Calculated properties

* PtFe6Ni7 (P4/mmm), at p = 1.5 GPa: BEEF-vdW spin polarisation near the Fermi level -49.99 %, largest atomic spin magnetic moment 2.694 μB
* Ca2Ir4ZnSi3 (P-4m2): DFT (PBEsol) electronic density of states near the Fermi level (within about 0.2 eV) 0.316 states/eV per atom, Voigt–Reuss–Hill shear modulus 56.05 GPa, Young's modulus (Voigt–Reuss–Hill average) 150.8 GPa, elastic stiffness c11 238.7 GPa, elastic stiffness c12 111.9 GPa, elastic stiffness c13 132.4 GPa
* Sc4ZrCd5 (P4/mmm): PET-OMAD-S (machine-learned potential) bulk elastic modulus 75 GPa
* TaNb6WC4 (P3m1): hybrid DFT (HSE06) electronic density of states near the Fermi level (within about 0.4 eV) 0.282 states/eV per atom